r2SCAN gives Mo3Si5C8 (#156) (-0.75% biaxial strain in the (0001) plane) a lattice parameter along the a axis of 3.079 Å, a c-axis length of 21.81 Å, a mass density of 4.863 g cm⁻³, an avg. NN distance rNN of 1.911 Å, a min. Si–1NN distance of 1.862 Å and a distance from Si to its farthest first-shell neighbor of 1.954 Å. PBEsol gives Sr2GeMnO6 (#164) (remark: not the ground state) a lattice parameter along the a axis of 5.437 Å, a c-axis length of 4.829 Å, a mass density of 5.357 g cm⁻³ and an avg. NN distance rNN of 2.062 Å. PBEsol predicts that InAl2As3 (P3m1) has a lattice parameter along the a axis of 4.110 Å, a c-axis length of 10.08 Å, a mass density of 4.433 g cm⁻³ and an avg. NN distance rNN of 2.482 Å. PBE gives ordered Sn0.75Ge0.25 (#115) (-1.6% biaxial strain in the (001) plane) a lattice parameter along the a axis of 4.478 Å, a c-axis length of 6.543 Å, a mass density of 5.427 g cm⁻³, an avg. NN distance rNN of 2.743 Å, a min. Sn–1NN distance of 2.712 Å and a distance from Sn to its farthest first-shell neighbor of 2.836 Å. LDA predicts that CdHgZnS3 (Imm2) has a lattice parameter along the a axis of 3.958 Å, a b-axis length of 3.965 Å, a c-axis length of 17.10 Å, a mass density of 5.874 g cm⁻³, an avg. NN distance rNN of 2.410 Å and a min. S–1NN distance of 2.324 Å. PBEsol gives Ti4HgPbC2 (#187) (+1% biaxial strain in the (11-20) plane) a lattice parameter along the a axis of 3.156 Å, a c-axis length of 14.02 Å, a mass density of 8.627 g cm⁻³, an avg. NN distance rNN of 2.341 Å, a min. Pb–1NN distance of 3.031 Å and a distance from Pb to its farthest first-shell neighbor of 3.156 Å. rev-vdW-DF2 predicts that Ge2Sb4Se3Te5 (#160) has a lattice parameter along the a axis of 4.189 Å, a c-axis length of 80.51 Å, a mass density of 6.138 g cm⁻³ and an avg. NN distance rNN of 2.919 Å. PBE+U gives Gd7Ni5In6Ge3 (#174) a lattice parameter along the a axis of 11.29 Å and a c-axis length of 4.086 Å.